First-principles data

The (112̄0) facet of HgZn₃Se₄ (P3m1, #156) (8.1 Å film) was studied in r²SCAN, where its surface energy equals 0.26 J/m2. The (010) surface of V3Cu (Cmmm) (7.8 Å film) was studied in GGA-PBEsol, where its surface energy equals 2.51 J/m2. The (001) facet of ZrMoGe (Pnma, #62) (8.3 Å film) was studied in HSE (remark: doubtful: it includes the strain energy of another functional's geometry), where its surface energy equals 2.44 J/m2. The (110) facet of Sr₂Sn₂Bi (Cmmm, #65) (8.7 Å film) was studied in r2SCAN+SOC (remark: doubtful: it includes the strain energy of another functional's geometry), where its surface energy equals 0.56 J/m2. The (100) facet of tetragonal CrB (5.8 Å film) was studied in SevenNet-l3i5 (machine-learned potential), where its surface energy equals 3.80 J/m2. Within r²SCAN, the (010) surface of Pb6Se5 (C2/m) (6.3 Å film) is found to have a surface energy of 0.54 J/m2. The (10-11) surface of Ti8Ta6Al (R-3) (11.8 Å film) was studied in r²SCAN, where its surface energy equals 2.41 J/m2. Within rMS-RPBEl, the (112̄0) facet of CsNaPH (P3m1, #156) (10.2 Å film) (remark: doubtful: it includes the strain energy of another functional's geometry) is found to have a surface energy of 0.25 J/m2.